SrPtP (space group P$\bar{6}$m2)
functional: r2SCAN
resistivity times mean free path along worst axis: 82.7 ×10⁻¹⁶ Ω m²

YCo$_{6}$Si$_{6}$ (space group P6/mmm)
functional: r2SCAN
states at the Fermi level per eV per atom of its element (Y 4d): 0.24
states at the Fermi level per eV per atom of its element (Co 3d): 0.42
states at the Fermi level per eV per atom of its element (Si 3p): 0.12

Sc2Rh4Pd2B (space group I4/mmm)
functional: r2SCAN
reflectance (450 nm): 57 %
reflectance (550 nm): 57 %
reflectance (633 nm): 54 %
reflectance (650 nm): 53 %

Sr$_{3}$Ag$_{2}$Fe$_{2}$O$_{5}$Se$_{2}$ (space group I4/mmm)
functional: r2SCAN
elastic constant (C11): 156 GPa
elastic constant (C12): 103 GPa
elastic constant (C13): 58.7 GPa
elastic constant (C33): 111 GPa
elastic constant (C44): 47.4 GPa
elastic constant (C66): 79.7 GPa

SrRhAsF (space group P4/nmm)
functional: r2SCAN
reflectance (450 nm): 30 %
reflectance (550 nm): 38 %
reflectance (633 nm): 28 %
reflectance (650 nm): 26 %

ZnN$_{4}$H$_{8}$Te (space group P2$_{1}$)
functional: r²SCAN+rVV10
elastic constant (C44): 5.2 GPa
elastic constant (C55): 11.3 GPa
elastic constant (C66): 9.0 GPa
elastic constant (C15): 0.6 GPa
elastic constant (C25): -0.4 GPa
elastic constant (C35): -4.5 GPa

Y$_{2}$In$_{5}$Ga (space group Pbam)
functional: r2SCAN
nearest neighbours (Y–Ga): 3.14 Å
nearest neighbours (In–In): 3.19 Å

NaUI$_{4}$Br$_{2}$ (space group C2)
functional: r²SCAN+U
electron density of states mass: 9.5 m_e
effective density of conduction states at 300 K: 7.4e+20 per cm³
distance to the next conduction band of its spin: 0.01 eV
hole mass: 2.9 m_e
hole density of states mass: 6.4 m_e
effective density of valence states at 300 K: 4.1e+20 per cm³

C$_{16}$H$_{14}$Cl$_{2}$Mo$_{2}$N$_{6}$O$_{5}$ (space group P$\bar{1}$)
functional: r²SCAN+rVV10
electron density of states mass: 12 m_e
effective density of conduction states at 300 K: 1.1e+21 per cm³
distance to the next conduction band: 0.56 eV
hole mass: 5.5 m_e
hole density of states mass: 6.0 m_e
effective density of valence states at 300 K: 3.7e+20 per cm³

Cs$_{3}$MgBr$_{6}$ (space group Cmc2$_{1}$)
functional: r²SCAN+rVV10
states at the Fermi level: 0.047 per eV per atom

Fe$_{2}$Co$_{5}$SiB$_{2}$ (space group P4/mbm)
functional: r2SCAN
electrons per atom (filled shells, Fe 3d): 6.5
band centre from the Fermi level (filled shells, Fe 3d): -3.73 eV
electrons per atom (filled shells, Co 3d): 7.9
band centre from the Fermi level (filled shells, Co 3d): -2.56 eV
electrons per atom (filled shells, Si 3p): 3.1
band centre from the Fermi level (filled shells, Si 3p): -4.94 eV

Ca$_{2}$BiMnO$_{6}$ (space group Cmc2$_{1}$)
functional: HSE06
sizes of the largest moments within atomic spheres (Mn): 1.59 μB

C26H37ClO6SSi (space group P1)
functional: r²SCAN+rVV10
nearest neighbours (H–C): 1.08 Å
nearest neighbours (C–O): 1.21 Å
nearest neighbours (C–C): 1.34 Å
nearest neighbours (O–S): 1.44 Å
nearest neighbours (Si–O): 1.66 Å
nearest neighbours (C–Cl): 1.81 Å

Y$_{4}$AlTe$_{3}$ (space group Cmmm)
functional: r²SCAN+rVV10
elastic constant (C11): 106 GPa
elastic constant (C12): 16.3 GPa
elastic constant (C13): 67.1 GPa
elastic constant (C22): 140 GPa
elastic constant (C23): 20.9 GPa
elastic constant (C33): 86.8 GPa

La$_{2}$Pt$_{4}$AgGe$_{3}$ (space group P$\bar{4}$m2)
functional: r2SCAN
electrons per atom (filled shells, Ag 4d): 9.8
band centre from the Fermi level (filled shells, Ag 4d): -5.05 eV
electrons per atom (filled shells, Ge 4s): 1.4
band centre from the Fermi level (filled shells, Ge 4s): -9.15 eV
electrons per atom (filled shells, Ge 4p): 2.9
band centre from the Fermi level (filled shells, Ge 4p): -3.68 eV

KB$_{3}$H$_{8}$ (space group Cmcm)
functional: r²SCAN shifted to the HSE06 gap
onset of direct absorption at 1 per μm: 7.41 eV
calculated onset above band gap: 0.41 eV
onset of direct absorption at 10 per μm: 7.58 eV
direct absorption at 589 nm: 0.00 per μm
efficiency of an ideal solar cell 0.5 μm thick by direct absorption: 0.0 %